crystal & system & method & remark & ¹⁷O quadrupole coupling constant (C_Q) [MHz] \\
\hline
a-In$_{2}$O$_{3}$ & O atom (bonded to 4 In; to 3 In without the defect; 3.24 Å from the defect) at interstitial H (charge -1; as H on metal; nearest metals In at 1.9 Å, In at 1.9 Å, In at 2.7 Å, In at 2.7 Å and In at 3.4 Å) & LAK on r2SCAN geometries & such values missed their lab check; a learned potential made the glass; usually not the lowest form at this charge; includes a lasting rearrangement of the glass & -2.08 \\